Calculated properties

Compound, Space group, Case, Theory, Result
Sc4SbBi3(110), #13, 10.6-Å-thick slab, PBEsol, calculated band gap 0.00 eV
Hf2Te3, #148, "neutral Hf vacancy (7-fold site), supercell of 30 atoms, under tellurium-rich conditions", PET-MAD-S 1.6 (machine-learned potential), formation energy -1.14 eV